DFT results

At the MS-PBEl level, ordered Ga₀.₅Al₀.₅As₀.₅Sb₀.₅ (P3m1) shows a volume per atom of 26.4 A^3/atom. At the HSE06 hybrid DFT level, ordered Nb₀.₂₅Ta₀.₇₅ (Immm) (at 8 GPa) shows a theoretical bandgap energy of 0.00 eV.